Simulation summary

crystal; symmetry; functional; result
B3 Cr1; R3̄m; DFT-r2SCAN; ΔEf -0.23 eV per atom
Cs1 Po2 U1; P6₃/mmc; r2SCAN+rVV10; ΔEf -0.99 eV per atom
Cu2Fe3Ti(PO4)6; P1; r2SCAN+U; ΔEf -2.16 eV per atom
Cu3 K2 S5 U1; Cmcm; DFT-r2SCAN; ΔEf -1.16 eV per atom
Al5 Cu5 Y2; Pmmm; DFT-r2SCAN; mean ε2 over 800–2500 nm (interband only, no Drude term) 19
Ac1 B1 O5 Si1; P3₁21; r2SCAN shifted to the HSE06 gap; "n⊥c (λ = 589 nm) 1.75; refractive index nc at 589 nm 1.76"
La3 O7 Ti2; Fmmm; DFT-HSE06; calculated bandgap 0.00 eV
ZrCu2Zn; P63/mmc; DFT-r2SCAN; "unscreened free-carrier plasma energy ħω_p 4.10 eV; minimum unscreened ħω_p over polarizations 3.43 eV; lowest plasmon excitation energy 14.25 eV; fraction of incident sunlight absorbed by an opaque specimen 47 %; daylight transmission at 10 nm thickness 25 %; spectral extent of optical hyperbolicity 0.00 eV"